Computed values

crystal	case	functional	remark	result
bare W(110) surface	tetrakis(dimethylamido)hafnium adsorbed on a full inhibitor layer of CF3C2H4SH (bound by CF3C2H4SH → C3H4SF3* + ½ H2; 6.1 per nm²), 1.48 nm² cell	r²SCAN+rVV10	-	shortest H–F distance between the molecule and an inhibitor (H in the molecule, F in the inhibitor) 2.55 angstrom; height of the precursor's Hf relative to the undisturbed layer's topmost non-H atom 3.6 angstrom; Bader charge of the adsorbate 0.23 e
bare Ru(0001) surface	tricarbonyl(trimethylenemethane)ruthenium adsorbed on a full inhibitor layer of hexafluoroacetylacetone (enol) (bound by Hhfac → C5HO2F6* + ½ H2; 2.5 per nm²), 1.57 nm² cell	r²SCAN+rVV10	-	shortest H–F distance between the molecule and an inhibitor (H in the molecule, F in the inhibitor) 2.38 angstrom; height of the precursor's Ru relative to the undisturbed layer's topmost non-H atom 1.9 angstrom; Bader charge of the adsorbate 0.02 e
amorphous SiO2 with 4.1 OH/nm²	(cyclopentadienyl)tris(dimethylamido)hafnium adsorbed on a full inhibitor layer of CF3COOH (bound by CF3COOH + OH* → C2O2F3* + H2O; 3.4 per nm²), less one molecule per cell,, 1.45 nm² cell	r²SCAN+rVV10	one patch of a glass that a learned potential made; the slab has a lower form	shortest H–F distance between the molecule and an inhibitor (H in the molecule, F in the inhibitor) 2.41 angstrom; height of the precursor's Hf relative to the undisturbed layer's topmost non-H atom -0.1 angstrom; Bader charge of the adsorbate 0.06 e